When a Pca2_1 Hf0.5Zr0.5O2 (011) slab in vacuum (8 cation layers) (spontaneous polarization along c, Hf and Zr ordered in alternate planes, 1 × (3 O substituted by 2 N) on both faces per 37 Å²) is calculated with one-shot HSE06 on r2SCAN+rVV10 orbitals and geometries (remark: not checked against measurements; includes the effect of the field from its faces' net charge; the bare film is only metastable), the substitution energy relative to the bare film per 3 O replaced with 2 N, with NH3 as reactant and H2O as product (negative if favourable) is 3.651 eV. When a Pca2_1 HfO2 (101) slab in vacuum (8 cation layers) (polar axis [001], F-substituted surfaces, 1 O per 36 Å² on each face exchanged for 2 F apiece) is calculated with r2SCAN on r2SCAN+rVV10 geometries (remark: not checked against measurements; includes the effect of the field from its faces' net charge; the bare film is only metastable; it may have no barrier to the lower form; only metastable), the reaction energy ΔE_r of the pristine film with HF, releasing H2O, per O replaced by 2 F (negative if favourable) is -3.379 eV. When a free-standing (010) film of 6 cation layers cut from polar orthorhombic (Pca21) ZrO2 (polar axis c, with 2 × (O replaced by 2 F) on each face per 27 Å² cell) is calculated with LDA on r2SCAN+rVV10 geometries (remark: not checked against measurements; the bare film is only metastable; it may have no barrier to the lower form; only metastable), the reaction energy ΔE_r of the pristine film with HF, releasing H2O, per O replaced by 2 F (negative if favourable) is -2.496 eV.